## c-Si, Agᵢ, BTE-RTA, T = 300 K, q = +1, n_def = 1e20 cm⁻³, carrier-phonon scattering not included
HSE06 (partly with r2SCAN force constants) + T-matrix and Boltzmann transport results
remark: the same calculation in r2SCAN missed its lab check on dopants that give free carriers
vibrational frequency below which modes carry 50% of the phonon heat flux: 2.6 THz
cutoff phonon mean free path for 50% accumulation of κ_lat: 210 nm

## electron-impact ion-pair formation from gas-phase AsFBr₂ giving AsBr₂⁺ and F⁻
r2SCAN-D4//ωB97X-D3(BJ) results
remark: not checked against measurements
thermodynamic threshold (T = 0 K): 9.52 eV

## a-Ta₂O₅ with a surface OH coverage of 4.7 per nm², reaction HfCp2Cl2 → HfC10H10Cl* + Cl* (HfCp2Cl2 = dichlorobis(cyclopentadienyl)hafnium), 1.27 nm² supercell
optB88-vdW//r2SCAN+rVV10 results
remark: not checked against measurements; one patch of a glass that a learned potential made; other bonds change too; the slab has a lower form
reaction energy to the adsorbed products, relative to the separated reactants: -1.75 eV

## gas-phase dissociation Ta(NtBu)Br2 → Ta(NtBu)Br + Br
PBE0-D3(BJ)//ωB97X-D3(BJ) results
remark: not checked against measurements; a ground state's spin is unsure
bond strength (BDE, 0 K): 4.68 eV

## F-43m SiGe host with indium incorporated at 1.56% of the germanium lattice positions (3.7×10²⁰ cm⁻³), neutral dopants arranged periodically in an ordered alloy, fixed undoped r2SCAN cell, without spin-orbit interaction
LAK on r2SCAN geometries results
remark: not checked against measurements
E_V − E_F (undoped host with the same number of holes in jellium): 0.187 eV

## loss of neutral AlCl on electron ionization of gaseous AlCl(OSiH₃) to leave a rearranged SiH₃O⁺ cation and 2 free electrons
B2GP-PLYP-D3(BJ)//ωB97X-D3(BJ) results
remark: not checked against measurements
thermodynamic threshold (T = 0 K): 9.91 eV

## gas-phase reaction ZnHF → Zn + HF
transition-state theory on ωB97M(2)//PBE0-D3(BJ) results
remark: not checked against measurements
log10 k∞ (s⁻¹) at 200 °C: -17.6
log10 k∞ (s⁻¹) at 300 °C: -12.1
log10 k∞ (s⁻¹) at 400 °C: -8.2

## fluorinated m-HfO₂(1̄11) slab with 18.3 F atoms per nm² of surface, I atom (bonded to Hf of the surface) of reacted HfI4 (split into HfI3 (on F) and I (on Hf)), adsorbate coverage of 0.76 per nm²
HSE06 ΔSCF on r2SCAN+rVV10 geometries results
remark: its lab check passed, but had no case like this; the surface is metastable, as it has a lower form; other products may be lower
I 3d5/2 core-level binding energy (CLBE, from the surface's pre-adsorption vacuum level, aligned to one measured peak): 625.23 eV